Computed values

DFT-LDA predicts that Pb2SeTe (P4/mmm) has a unit cell dimension a of 4.391 Å, a unit-cell parameter c of 6.199 Å, a crystal density of 8.628 g cm⁻³, a mean nearest-neighbour distance of 3.099 Å and an average distance between Pb and its 6 nearest neighbours of 3.103 Å.